{"formula": "VNiC", "sg": "P-62m", "xc": "r2SCAN+rVV10", "density of states within about 0.2 eV of the Fermi level [states/eV per atom]": 0.555, "spin polarisation near the Fermi level [%]": 33.52, "largest spin moment on one atom [μB]": 0.413}
{"formula": "CdMgZn₂Te₄", "sg": "I-4", "xc": "PET-OMat-S (machine-learned potential)", "shear modulus (Hill average) [GPa]": 17.07, "Young's modulus (Hill average) [GPa]": 44.51, "elastic constant C11 [GPa]": 52.84, "elastic constant C12 [GPa]": 30.96, "elastic constant C13 [GPa]": 30.44, "elastic constant C33 [GPa]": 50.67}
{"formula": "ZrO2", "sg": "Pca21", "xc": "DFT (r2SCAN)", "energy relative to the P21/c structure [meV/atom]": 16.78}
{"formula": "beta-cristobalite silica", "sg": "I-42d", "case": "biaxial ε_∥ = +1.5%, (110) plane", "xc": "non-SCC DFTB (tight binding)", "lowest optical phonon at the zone centre (negative if imaginary) [cm⁻¹]": 126.4}
{"formula": "VSn2Se6", "sg": "R-3", "xc": "HSE06+D3(BJ)", "remark": "not the ground state; doubtful", "volume [Å³ per atom]": 22.6}
{"formula": "ZrVCu", "sg": "Imma", "case": "at the lattice parameters of ZrVIr", "xc": "DFT (LDA)", "density of states within about 0.2 eV of the Fermi level [states/eV per atom]": 1.669, "largest spin moment on one atom [μB]": 0.001}
{"formula": "Mg₂CdZnO₄", "sg": "R-3m", "case": "at 15 gigapascals", "xc": "DFT (PBEsol)", "calculated band gap [eV]": 2.11}
{"formula": "Si₄GeSn₃", "sg": "Pmm2", "xc": "GFN1-xTB (tight binding)", "shear modulus (Hill average) [GPa]": 25.05, "Young's modulus (Hill average) [GPa]": 67.29, "Poisson's ratio (Hill average)": 0.343, "Vickers hardness (empirical estimate) [GPa]": 3.782, "longitudinal speed of sound in a polycrystal [km/s]": 4.896, "transverse speed of sound in a polycrystal [km/s]": 2.392}